Calculated properties

Task: estimate the DFT-LDA result for Li5AgCl6 (C2/m) (-1% biaxial strain in the (010) plane).
Answer: distance from chlorine to the furthest atom in its first coordination sphere 2.646 angstrom and strain perpendicular to the (010) plane 0.850 %